Simulation summary

With DFT-PBEsol, we obtain for InBPSb (R3m) a lowest optical phonon frequency at Γ (imaginary shown as negative) of 27.37 cm-1.

With DFT-r2SCAN, we obtain for AgAlO2 (silver aluminate) (P3m1, No. 156) a lowest optical phonon frequency at Γ (imaginary shown as negative) of -41.19 cm-1, an ε∞ (isotropic average) of 5.018, a n_avg (long-wavelength limit, mean over directions) of 2.240 and an optical birefringence (extraordinary minus ordinary) of 0.127.